## PdPt$_{3}$Ge$_{2}$Si$_{2}$ (space group No. 6)
PBEsol results
average bond length from Pd to its 10 closest atoms: 2.699 Å
average bond length from Pt to its 10 closest atoms: 2.700 Å

## PdPtGeSi (space group No. 8)
LDA results
average bond length from Pd to its 10 closest atoms: 2.675 Å
average bond length from Pt to its 10 closest atoms: 2.673 Å